a-HfO2 (6.7 OH/nm²), reaction O-H* + HfCp(NMe2)3 → O-Hf(C5H5)(NMe2)2* + HNMe2 (HfCp(NMe2)3 = (cyclopentadienyl)tris(dimethylamido)hafnium) at a full inhibitor layer of butyl(dimethylamino)dimethylsilane (bound by SiMe2(nBu)(NMe2) + H* → SiC6H15* + C2H7N; 2.5 per nm²), less one molecule per cell,, 1.19 nm² supercell, gas pressure 10 Pa | transition-state theory on r2SCAN+rVV10 (remark: not checked against measurements; one patch of a glass that a learned potential made; with estimated vibrations) | log10 of the net rate per site in s⁻¹ at 150 °C, for this reaction in the absence of competing ones: -6.3 | log10 of the net rate per site in s⁻¹ at 250 °C, for this reaction in the absence of competing ones: -6.2 | log10 of the net rate per site in s⁻¹ at 350 °C, for this reaction in the absence of competing ones: -6.2
Cu2O(100) with a bridging OH density of 5.6 nm⁻², as a model of the native oxide on Cu, reaction O-H* + WF6 → O-WF5* + HF, simulation cell cross-section 1.43 nm² | r2SCAN+rVV10 (remark: this method missed its lab check on barriers) | activation barrier from the adsorbed state: 0.63 eV | transition-state level, with the zero of energy at the separated reactants: -0.20 eV
bare (0001) face of ruthenium, reaction [C2H3O2]* + Hf(NMe2)4 → NMe2* + [C2H3O2]Hf(NMe2)3* (Hf(NMe2)4 = tetrakis(dimethylamido)hafnium) at a full inhibitor layer of acetic acid (bound by AcOH → C2H3O2* + ½ H2; 7.6 per nm²), less one molecule per cell,, simulation cell cross-section 1.57 nm² | r2SCAN+rVV10 (remark: not checked against measurements) | transition-state level, with the zero of energy at the separated reactants: 1.29 eV | activation barrier from the adsorbed state: 1.91 eV
aluminum arsenide, C_{As} center, -1 charge state, excluding phonon scattering by free carriers | HSE06 (partly with r2SCAN force constants) + T-matrix and Boltzmann transport (remark: the same calculation in r2SCAN missed its lab check on dopants that give free carriers; the defect's scattering is probably a little low) | defect concentration at which κ_latt(300 K) is 10% below its defect-free value: 5.6e+18 per cm³ | defect concentration at which κ_latt(300 K) is 50% below its defect-free value: 8.6e+19 per cm³
cleavage of CH3 from Si(CH3)2(OC(CH3)(CHC(CH3)(O))) to form Si(CH3)(OC(CH3)(CHC(CH3)(O))) on Ir(111) (reactant and both products adsorbed) | rev-vdW-DF2 (remark: not checked against measurements) | ΔE_r (each adsorbed species calculated separately): -0.39 eV
alpha-Al2O3 (space group R-3c), Sn on Al's site, charge 0, spin 1/2, about C3 symmetry, nucleus: Sn with 6 O at 2.07 to 2.21 Å, part of the defect and with the most spin | PBEsol on HSE06 geometries (remark: this charge is never the stable one) | Voronoi spin population of the atom: 0.365 electrons
gas-phase dissociative electron attachment e⁻ + MeCHO → HCO⁻ + CH3, parent molecule: acetaldehyde | r2SCAN-D4//ωB97X-D3(BJ) (remark: not checked against measurements) | thermodynamic energy threshold E_thr at 0 K: 3.11 eV
a free-standing (100) film of 2 cation layers cut from body-centred tetragonal (P42/mnm) ZnO, indexed on a 5.5 × 5.5 × 3.3 Å cell, bare | r2SCAN+rVV10 (remark: not checked against measurements) | γ_surf (mean of both faces): 0.86 J/m² | energy relative to bulk wurtzite (P63mc): 554.6 meV per cation | energy of the crystal that it was cut from relative to the bulk wurtzite (P63mc) phase: 76.7 meV per cation | absolute value of the vacuum-level discontinuity across the film: 0.00 eV
amorphous In-Ga oxide (In:Ga = 2:1), H atom (neighbours Ga at 1.60 Å (which has 3 O), Ga at 2.05 Å (4 O); nearest O at 2.52 and 2.69 Å) at an O vacancy holding one H (charge 0; as H on metal; the missing O was bonded to 2 In and 2 Ga; nearest metals Ga at 1.9 Å, Ga at 2.1 Å, In at 2.2 Å, In at 2.6 Å and Ga at 3.4 Å) | HSE06 on r2SCAN geometries (remark: not checked against measurements; a learned potential made the glass; it may ionize in a larger cell; this form is never the stable one in HSE06) | ¹H isotropic hyperfine parameter a: 30.3 MHz | ¹H HFCC (smallest-magnitude principal component): 22.5 MHz | second-strongest principal hyperfine coupling to the hydrogen-1 nucleus: 23.5 MHz | ¹H hyperfine coupling tensor principal component (largest in magnitude): 44.9 MHz
bare GaN(10-10), reaction GaCl(g) → GaCl* (adsorption of a growth species), periodic surface cell, 1.32 nm² | ωB97M-V//r2SCAN+rVV10 (remark: not checked against measurements) | E_ad (< 0 for a bound adsorbate): -2.08 eV
Al(CH3)3 on Al-terminated theta-phase CuAl2(001) with a preadsorbed CH3 density of 6.8 × 10¹⁴ cm⁻², cell cross-section 1.46 nm^2 | rev-vdW-DF2 (remark: the surface itself rearranges) | longest Al–C bond in the adsorbed species: 1.99 Å
first intermediate in the aqueous oxidation of the Ge-Si bond of Ge(SiH3)(OH)2-SiH3 (a cluster model of SiGe) by H2O2, 3 further explicit waters, etchant at 1 mol/L, multistep oxidation; at this point: with the bond whole | ωB97M-V/SMD//B3LYP-D4 | Wiberg bond order (WBO) of the germanium–silicon bond to the leaving group: 0.45 | central Ge atomic charge (IAO): 0.60 e | intrinsic atomic orbital (IAO) charge of the departing silicon: 0.81 e